Calculated properties

At the r²SCAN, with a whole hole level, cubic AgBC4N4 in P-43m (element: N, hole: whole) shows a first inflection of the N K edge with a whole hole of 399.4 eV, a first peak of the N K edge with a whole hole of 399.8 eV, a cross-section at the first peak of the N K edge with a whole hole of 7.596 Mb and a tallest peak of the N K edge with a whole hole of 399.8 eV.

At the r²SCAN, with a whole hole level, monoclinic Ga3Ba3N5 in C2/c (element: N, hole: whole) shows a first inflection of the N K edge with a whole hole of 397.1 eV, a first peak of the N K edge with a whole hole of 400.0 eV, a cross-section at the first peak of the N K edge with a whole hole of 1.626 Mb and a tallest peak of the N K edge with a whole hole of 400.0 eV.

At the r²SCAN, with a whole hole level, monoclinic ZrY5N6 in C2/m (element: N, hole: whole) shows a first inflection of the N K edge with a whole hole of 396.5 eV, a first peak of the N K edge with a whole hole of 400.5 eV, a cross-section at the first peak of the N K edge with a whole hole of 1.411 Mb and a tallest peak of the N K edge with a whole hole of 400.5 eV.